{"compound": "Ge-N bond-breaking reaction in wet etching of an oxidized germanium nitride surface (modeled as the cluster GeF3-NHGe(OH)3) by aqueous HCl", "system": "3 additional explicit water molecules, 1 M preassociated etchant, associative pathway", "method": "LC-ωPBE-D3(BJ)/SMD//B3LYP-D4", "remark": "this method missed its lab check", "Gibbs energy of the reactant complex relative to the separated reactants (25 °C) [kJ/mol]": 21.0, "Gibbs energy of the first intermediate relative to the separated reactants (adduct, 25 °C) [kJ/mol]": -19.7, "Gibbs energy of the second transition state relative to the separated reactants (H transfer, 25 °C) [kJ/mol]": -11.4, "Gibbs energy of the second intermediate relative to the separated reactants (adduct, 25 °C) [kJ/mol]": -21.7, "Gibbs energy of the third transition state relative to the separated reactants (Ge-O forms, 25 °C) [kJ/mol]": -13.5, "Gibbs energy of the third intermediate relative to the separated reactants (adduct, 25 °C) [kJ/mol]": -65.7}
{"compound": "reaction of HF with Si(OH)3–OSi(OH)3 (model compound for SiO2) that cleaves the Si–O linkage in aqueous solution", "system": "extra explicit waters: 6, etchant: 1 M, mechanism: associative", "method": "LC-ωPBE-D3(BJ)/SMD//B3LYP-D4", "remark": "this method missed its lab check", "Gibbs energy of the reactant complex relative to the separated reactants (25 °C) [kJ/mol]": 11.2, "Gibbs energy of the first transition state relative to the separated reactants (Si-F forms, 25 °C) [kJ/mol]": 50.9, "Gibbs energy of the first intermediate relative to the separated reactants (adduct, 25 °C) [kJ/mol]": 32.2, "Gibbs energy of the second transition state relative to the separated reactants (H transfer, 25 °C) [kJ/mol]": 36.4, "Gibbs energy of the second intermediate relative to the separated reactants (adduct, 25 °C) [kJ/mol]": 37.7, "Gibbs energy of the third transition state relative to the separated reactants (Si-O breaks, 25 °C) [kJ/mol]": 44.8}
{"compound": "reaction of H3PO4 with Al(OH)2(H2O)–OAl(OH)2(H2O) (model compound for Al2O3) that cleaves the Al–O linkage in aqueous solution", "system": "3 additional explicit water molecules, 1 M etchant, pathway in which the metal first binds the incoming group", "method": "ωB97M-V/C-PCM//B3LYP-D4", "remark": "this method missed its lab check; includes the metal's uptake of water; the metal may hold too few waters; forms with a further bridge, which can be much lower, were left out", "Gibbs energy of the reactant complex relative to the separated reactants (25 °C) [kJ/mol]": -61.9, "Gibbs energy of the first transition state relative to the separated reactants (Al-O forms, 25 °C) [kJ/mol]": -39.1, "Gibbs energy of the intermediate relative to the separated reactants (with the bond whole and a new group other than water on the metal, 25 °C) [kJ/mol]": -84.6, "Gibbs energy of the second transition state relative to the separated reactants (Al-O breaks, 25 °C) [kJ/mol]": -28.6, "Gibbs energy of the product complex relative to the separated reactants (25 °C) [kJ/mol]": -72.5}
{"compound": "wet-etch step in which aqueous OH⁻ breaks the Si-O bond of the SiO2 cluster model SiF3-OSi(OH)3", "system": "etchant 1 mol dm⁻³, 1 additional explicit solvent water, associative mechanism", "method": "PBE0-D3(BJ)/SMD//B3LYP-D4", "remark": "this method missed its lab check; with so few waters the separated reactants lie too high, so the etchant seems too reactive", "Gibbs energy of the reactant complex relative to the separated reactants (25 °C) [kJ/mol]": -43.2, "Gibbs energy of the first transition state relative to the separated reactants (Si-O forms and H transfer, 25 °C) [kJ/mol]": -34.0, "Gibbs energy of the first intermediate relative to the separated reactants (adduct, 25 °C) [kJ/mol]": -109.1, "Gibbs energy of the second transition state relative to the separated reactants (Si-O forms, 25 °C) [kJ/mol]": -73.9, "Gibbs energy of the second intermediate relative to the separated reactants (adduct, 25 °C) [kJ/mol]": -71.1, "Gibbs energy of the third transition state relative to the separated reactants (Si-O breaks and H transfer, 25 °C) [kJ/mol]": -20.7}